Calculated properties

## AuSrY [P4/nmm, tetragonal]
DFT (r2SCAN) results
net spin magnetisation including spin-orbit coupling: 0.47 μB per formula unit

## Ga<sub>2</sub>Ir<sub>4</sub>MgSc [P4/mmm, tetragonal]
DFT (r2SCAN) results
wavelength of the dip in R(λ): 400 nm
dip reflectivity R<sub>dip</sub>: 38 %